DFT results

Compound  Method  Remark  Result
Si-Al-O-N glass (cation ratio Si:Al = 93:7, N/(N+O) = 0.93)  r²SCAN+rVV10  a learned potential made the glass  density 3.02 g/cm³
Ge–Si–Te glass (27 at.% Ge, 34 at.% Si and 39 at.% Te)  r²SCAN+rVV10  a learned potential made the glass  density 4.579 g/cm³; Young's modulus 41.263 GPa; mean coordination 3.217; mean bond length 2.518 Å; formation energy 0.084 eV/atom
Si-Al-O-N glass (cation ratio Si:Al = 69:31, N/(N+O) = 0.46)  r²SCAN+rVV10  a learned potential made the glass  density 2.887 g/cm³; Young's modulus 160.850 GPa; mean coordination of the cations 4.126; mean bond length 1.740 Å; formation energy -2.081 eV/atom
In–As–Se glass (16 at.% In, 7 at.% As and 77 at.% Se)  r²SCAN+rVV10  a learned potential made the glass  density 4.88 g/cm³
As–Te–Se glass (42 at.% As, 23 at.% Te and 35 at.% Se)  r²SCAN+rVV10  a learned potential made the glass  density 4.828 g/cm³; Young's modulus 17.668 GPa; mean coordination 2.450; mean bond length 2.520 Å; formation energy 0.028 eV/atom
Co–Hf–Nb–Ta glass (65 at.% Co, 18 at.% Hf, 10 at.% Nb and 7 at.% Ta)  r2SCAN  a learned potential made the glass  density 11.156 g/cm³; mean coordination 12.36; mean bond length 2.696 Å; formation energy -0.038 eV/atom
amorphous In72Sn28 oxide  r²SCAN+rVV10  a learned potential made the glass  density 6.83 g/cm³
amorphous Zn61Sn21In18 oxide  r²SCAN+rVV10  a learned potential made the glass  density 6.163 g/cm³; Young's modulus 107.690 GPa; mean coordination of the cations 4.844; mean bond length 2.048 Å; formation energy -1.656 eV/atom
HfMgZrOx glass (Hf:Mg:Zr = 50:28:22)  r²SCAN+rVV10  a learned potential made the glass  density 7.20 g/cm³
titanium tellurium oxide glass (Ti₀.₃₅Te₀.₆₅O₂)  r²SCAN+rVV10  a learned potential made the glass  density 5.003 g/cm³; Young's modulus 57.118 GPa; mean coordination of the cations 4.547; mean bond length 1.936 Å; formation energy -1.861 eV/atom
indium zinc tungsten oxide glass (Zn/(In+Zn+W) = 0.12, W/(In+Zn+W) = 0.06)  r²SCAN+rVV10  a learned potential made the glass  density 6.84 g/cm³
Si-B-Zr-O-N glass (cation ratio Si:B:Zr = 70:24:6, N/(N+O) = 0.22)  r²SCAN+rVV10  a learned potential made the glass  density 2.454 g/cm³; Young's modulus 77.983 GPa; mean coordination of the cations 3.785; mean bond length 1.637 Å; formation energy -2.414 eV/atom
P–Se glass (8 at.% P and 92 at.% Se)  r²SCAN+rVV10  a learned potential made the glass  density 4.05 g/cm³
Ge–Sb–Te glass (11 at.% Ge, 10 at.% Sb and 79 at.% Te)  r²SCAN+rVV10  a learned potential made the glass  density 5.65 g/cm³
amorphous Si62Y38 oxynitride with 5% N  a learned potential  -  density 3.478 g/cm³; number density 73.066 atoms/nm³; mean coordination of the cations 4.982
Si-Al-O-N glass (cation ratio Si:Al = 83:17, N/(N+O) = 0.56)  r²SCAN+rVV10  a learned potential made the glass  density 2.917 g/cm³; Young's modulus 190.621 GPa; mean coordination of the cations 4.025; mean bond length 1.723 Å; formation energy -1.862 eV/atom
zinc gallium oxide glass (Ga/(Zn+Ga) = 0.22)  r²SCAN+rVV10  a learned potential made the glass  density 5.36 g/cm³
Si–Sb–Se glass (15 at.% Si, 30 at.% Sb and 55 at.% Se)  r²SCAN+rVV10  a learned potential made the glass  density 4.50 g/cm³
amorphous Hf85Si15 oxynitride with 42% N  r²SCAN+rVV10  a learned potential made the glass  density 8.96 g/cm³
amorphous Mn52Co33B15  r2SCAN  a learned potential made the glass  density 6.939 g/cm³; mean coordination 12.05; mean bond length 2.554 Å; formation energy 0.019 eV/atom
Sb–Te–Se glass (47 at.% Sb, 24 at.% Te and 29 at.% Se)  r²SCAN+rVV10  a learned potential made the glass  density 5.62 g/cm³
Hf-Zr-Sc-O-N glass (cation ratio Hf:Zr:Sc = 61:30:9, N/(N+O) = 0.18)  r²SCAN+rVV10  a learned potential made the glass  density 7.974 g/cm³; Young's modulus 145.223 GPa; mean coordination of the cations 6.200; mean bond length 2.128 Å; formation energy -3.320 eV/atom
SiNaPOx glass (Si:Na:P = 64:27:9)  r²SCAN+rVV10  a learned potential made the glass  density 2.34 g/cm³
Si-Sc-Sr-Ta-O-N glass (cation ratio Si:Sc:Sr:Ta = 50:26:18:6, N/(N+O) = 0.37)  a learned potential  -  density 3.762 g/cm³; number density 74.546 atoms/nm³; mean coordination of the cations 5.060